DFT results

- ScTi2W2MoC6 (No. 194): r2SCAN net spin moment 0.00 μB per atom
- Zn2NI (Pbca): r²SCAN+rVV10 E_form -0.34 eV/atom
- Ga13Sb8P5 (I-4): r2SCAN E_form -0.30 eV/atom
- ZnSi3ON4(110) (No. 9): r2SCAN surface energy γ 1.52 J m⁻²
- YMn2H (No. 12): r2SCAN crystallographic density Dx 5.26 g/cm3, energy above the lowest-energy combination of other phases 199 meV atom⁻¹, E_coh per atom 3.39 eV/atom, electronic DOS g(EF) 0.59 per eV per atom
- Cd2AuAlS4(102) (No. 121): r2SCAN surface energy γ 0.40 J m⁻²
- WSi2 (C222): PBEsol G 188 GPa, Young's modulus 445 GPa; vs experimental value: WSi2 (I4/mmm): shear modulus = 204 GPa, Young's modulus = 468 GPa
- α-hafnium molybdate, scheme: MBD-FI, parts: layers: HSE06 without dispersion (on r²SCAN+rVV10's structures) exfoliation energy E_exf at the HSE06 level with no vdW term 3.9 meV/Å^2
- LiTiO2 (No. 70): r²SCAN+U average volume per atom 9.1 Å3/atom
- Sr3Eu3Mg2Si4O16 (No. 13): HSE06 theoretical lowest direct bandgap 2.99 eV
- PbPtO2 (No. 63): r2SCAN crystallographic density Dx 9.60 g/cm3, energy above the lowest-energy combination of other phases 188 meV atom⁻¹, E_coh per atom 4.25 eV/atom
- CaPd3O6 (No. 65): HSE06 theoretical band gap 1.20 eV
- LiBe3Al2 (P63/mmc): PBEsol crystallographic density Dx 2.13 g/cm3, energy above the lowest-energy combination of other phases 145 meV atom⁻¹, electronic DOS g(EF) 0.19 per eV per atom
- K3In3Ge12Si8 (Pm-3n): HSE06 theoretical band gap 1.14 eV
- PdBi2 (No. 139): r2SCAN bulk modulus 52 GPa
- AlF3 (Fd-3m), temperature: 300, grain: 20: Boltzmann equation in r²SCAN directionally averaged lattice thermal conductivity κL at room temperature from the r2SCAN phonon BTE 14.01 W/(m·K), r2SCAN BTE phonon thermal conductivity κph in the direction of poorest heat conduction at room temperature 14.01 W/(m·K), max-to-min anisotropy ratio of the phonon thermal conductivity at room temperature from r²SCAN BTE calculations 1.00, r2SCAN BTE mode-averaged phonon linewidth normalized by frequency at room temperature 0.99 %, proportion of κL due to wave-like phonon tunnelling at room temperature (Boltzmann equation, r2SCAN) 5.42 %, average lattice thermal conductivity at room temperature for a grain size of 20 nm (r2SCAN) 5.3 W/(m·K); vs experimental value: AlF3 (phase not stated): thermal conductivity = 0.31 W/(m K) (cross-plane, 0.194-0.544 um film on sapphire)
- SnGeSeS (P21/m), (100) surface: r²SCAN+rVV10 valence band maximum below the vacuum level 4.96 eV
- O3-sodium cobalt oxide: r²SCAN+U G 107 GPa, Young's modulus 262 GPa
- Pb3HgTi4O12 (No. 107): r2SCAN G 45 GPa, Young's modulus 113 GPa
- AuZn2AlPo4 (No. 121): r²SCAN+rVV10 E_form -0.17 eV/atom
- Ti3O5 (C2/m): r²SCAN+U E_form -3.19 eV/atom; vs experimental value: formation enthalpy = -2459.4 kJ/mol, or -3.1862 eV/atom (298 K)
- SrCaO2 (No. 123): r2SCAN G 68 GPa, Young's modulus 168 GPa
- Zn19Ta14Te18S4 (No. 115), wavelength: 555, thickness: 200: r2SCAN color coordinate b* -8, C* 8, integrated solar absorptance A_sol of an optically flat surface 66 %, visible light transmittance of a film 200 nm thick 2 %, width of the hyperbolic energy window 0.00 eV, reflectance difference between polarizations at 555 nm 1 points
- hexagonal gallium monosulfide: r2SCAN crystallographic density Dx 3.75 g/cm3, energy above the lowest-energy combination of other phases -94 meV atom⁻¹, E_coh per atom 3.67 eV/atom; vs experimental value: density = 3.86 g/cm³ (298 K)